Simulation summary

Within r2SCAN, Cs2CoMnO4 in #82 is found to have a formation energy of -1.67 eV per atom.
Sr4CuFe3O12 in Im-3m was studied in r2SCAN, where its formation energy equals -2.12 eV per atom.
Within r2SCAN, manganese carbodiimide in #43 is found to have a formation energy of -0.23 eV per atom.
Within PBE0, PbFCl-type barium fluoroiodide is found to have a formation energy of -3.10 eV per atom.
Within r2SCAN, Ba2CuUO6 in #87 is found to have a formation energy of -2.83 eV per atom.
Mn3Fe2Se6 in #21 was studied in r2SCAN, where its formation energy equals -0.64 eV per atom.
boron arsenate in #121 was studied in r²SCAN+rVV10, where its formation energy equals -1.68 eV per atom.
Within r2SCAN, MnPdHg8 in I4mm is found to have a formation energy of -0.08 eV per atom.